Computed values

We ran rev-vdW-DF2//r²SCAN+rVV10 on the reaction Ru(EtCp)2 → C14H17Ru* + H* (by C-H scission; Ru(EtCp)2 = bis(ethylcyclopentadienyl)ruthenium) at a full inhibitor layer of benzenethiol (bound by PhSH → C6H5* + S* + ½ H2; 1.9 per nm²), less one molecule per cell, on bare Ru(0001) (1.57 nm² cell) (remark: not checked against measurements; an unconfirmed saddle; the inhibitors move aside, over an unknown barrier) and found that its ETS relative to the separated reactants is -0.16 eV, its transition-state energy relative to the adsorbed state is 1.16 eV and its inhibitor-induced shift in transition-state energy (inhibited minus uninhibited surface, each at its best site) is 1.68 eV.
When an O atom (bonded to 3 In and 1 Zn at 1.91 to 2.33 Å) in amorphous In-Ga-Zn-O (In:Ga:Zn = 3:2:1) (non-defective cell, melt-quench realization 2) is calculated with r²SCAN with semicore states (remark: such values missed their lab check; a learned potential made the glass), the ¹⁷O quadrupolar coupling constant C_Q is -1.93 MHz.
When an O atom (bonded to Mo, and to Zn of the surface) of intact adsorbed MoO2Cl2 on OH-terminated amorphous InGaZnO₄ (6.9 OH nm⁻²) (adsorbed at an areal density of 0.86/nm²) is calculated with r²SCAN on r²SCAN+rVV10 geometries (remark: one small patch, and a learned potential made the glass; the surface is metastable, as it has a lower form; partly dissociated, with a bond stretched by over 18%; at best metastable, as a reacted form is lower; a bond of the surface opens), the ground-state Bader charge of O is -0.88 e, the O Bader charge (core-hole state, incl. hole charge) is -0.59 e and the Bader electron gain ΔN of the adsorbate in response to core ionization (overestimates the transferred charge) is 0.35.
When CHF₃ adsorbed on the α-cristobalite SiO₂ (101) surface with 2.4 OSiMe3 nm⁻² and 2.4 OH nm⁻² (coverage 0.61 × 10¹⁴ cm⁻², molecular state) is calculated with r²SCAN+rVV10 (remark: one of several forms of this termination), the shortest nonbonded F···H distance between adsorbate F and surface H is 2.21 Å, the largest change in C–F bond distance upon adsorption is 0.006 Å and the largest change in C–H bond distance upon adsorption is -0.003 Å.
When the gas-phase dissociative ionization e⁻ + NbF5(C2H4) → NbF4(C2H4) + F⁺ + 2 e⁻ is calculated with PBE0-D3(BJ)//ωB97X-D3(BJ) (remark: not checked against measurements), the 0 K thermochemical threshold energy is 22.37 eV.
When tris(acetylacetonato)ruthenium adsorbed on AlN(0001) slab in which three of every four top aluminum atoms carry NH₂ and the fourth carries NH₃ (1.00 nm² surface unit cell) is calculated with rev-vdW-DF2//r²SCAN+rVV10 (remark: not checked against measurements; crowded by its periodic images; the polar slab has an unscreened field), the adsorption energy for molecular (undissociated) adsorption, negative if favourable is -0.75 eV.
We ran r²SCAN+rVV10 on Hf₀.₅Zr₀.₅O₂ + 3.12 at.% Mg (cation basis), orthorhombic Pbca, antipolar, with 1.56% of O sites empty to balance the dopant charge (εxx = εyy = +3% referred to the polar phase's (111) plane, this phase's own lowest-energy orientation, one SQS realization, Zr₁₆Hf₁₅MgO₆₃) and found that its effective CN of O is 3.4 and its mean bond length of oxygen atoms is 2.156 Å.
We ran r²SCAN + transition-state theory on a-In-Zn-O (In:Zn = 5:1) containing an H_i defect (remark: a learned potential made the glass; the activation energy is too high, to judge by measurements) and found that its sample-to-sample spread (σ) of the diffusion activation energy Ea, q = +1, over 100–400 °C is 0.16 eV.
When a free-standing (111) film of 3 cation layers cut from polar orthorhombic (Pca21) HfO2 (polar axis c, bare) is calculated with PBEsol on r²SCAN+rVV10 geometries (remark: not checked against measurements; includes the effect of the field from its faces' net charge), the slab energy in excess of the bulk crystal divided by the total area of both surfaces is 1.346 J/m² and the energy measured from that of the bulk P21/c monoclinic structure is 688.7 meV per cation.
When hydrogen at an interstitial site (Hᵢ) in 4H-SiC (lowest-energy structure taken separately for each charge) is calculated with DD-r²SCAN (remark: not checked against measurements), the (+1/-1) charge transition level above the VBM is 1.88 eV, the pressure derivative of the (+1/-1) level position above the valence-band maximum is 2 meV/GPa and the shift per unit pressure of the (+1/-1) trap depth measured from the conduction band edge, EC − ET is 1 meV/GPa.
When polar orthorhombic (Pca21) HfO2 with Dy on 6.25% of the cation sites and compensating vacancies on 1.56% of the O sites (stress-free, one quasi-random Hf30Dy2O63 cell) is calculated with PBEsol (remark: not checked against measurements), the average high-frequency dielectric constant ε∞ is 5.08.
When the reaction AsH2C(CH3)3(g) → AsHC(CH3)3* + H* (dissociative adsorption) at facing atoms of two dimer rows (bare Si and bare Si) on bare Si(001) slab with 2×1 surface periodicity (2.36 nm² surface cell) is calculated with HSE06-D3(BJ)//r²SCAN+rVV10 (remark: not checked against measurements; a state with two lone dangling bonds may have a lower, spin-polarized form), the reaction energy ΔE (separated reactants → product) is -2.59 eV.
We ran LDA on r²SCAN geometries on glide on (111) with slip vector 1/2[11̄0] in Al₃Sc (space group Pm3̄m) (interlayer gap 2.34 Å at the cut, equibiaxial tensile strain of 2% within the slip plane) (remark: not checked against measurements) and found that its γ_usf with in-plane atomic positions held fixed and relaxation along the plane normal is 1015 mJ/m² and its generalised stacking fault energy at complete slip, with relaxation restricted to the normal direction is 610 mJ/m².
When near-interfacial V_O in an amorphous HfO₂/Al₂O₃ bilayer, both layers amorphous (1.9 Å into the amorphous Al2O3 from interface 1, total charge +2, reaction: H in the O vacancy + H on a nearby anion → the vacancy + H2) is calculated with HSE06 (remark: one path at one site in one model; not checked against measurements), the activation energy of the forward reaction is 0.54 eV, the reverse activation energy is 0.12 eV and the reaction energy is 0.41 eV.
We ran ωB97X-D3(BJ) on the gas-phase protolysis Ga(CH3)3 + H2O2 → Ga(CH3)2(OOH) + CH4 and found that its r(Ga–C) of the reacting bond in the first reactant is 1.97 Å, its MBO(Ga–C) for the reacting bond in the first reactant is 1.03, its Hirshfeld atomic charge on gallium in reactant 1 is 0.52 e, its length of the reacting H–O bond in the second reactant is 0.97 Å and its Mayer bond index for the H-O bond that reacts in the second reactant is 0.98.
When Ni₃C (space group R3̄c) (r2SCAN-optimized geometry) is calculated with HSE06 + Boltzmann transport with a constant mean free path (remark: the same calculation in r2SCAN missed its lab check), the ordinary Hall effect (OHE) coefficient in a weak a-axis magnetic field at 295 K (negative for electrons) is -0.546 ×10⁻¹⁰ m³/C, the low-field ordinary Hall coefficient RH at 295 K for B ∥ c is -0.623 ×10⁻¹⁰ m³/C and the 295 K ordinary Hall coeff. (low field, avg. over directions, − for electrons, + for holes) is -0.572 ×10⁻¹⁰ m³/C.